Calculated properties

* ordered In0.75Ga0.25Se (P3m1), +1.2% uniaxial strain parallel to [1-100]: PBE+D3(BJ) atomic volume 28 Å³ per atom
* Hf2ZrGeO8 (P2/m), -1.5% biaxial strain in the (001) plane, other dimensions held: DFT-PBEsol computed smallest direct gap 2.741 eV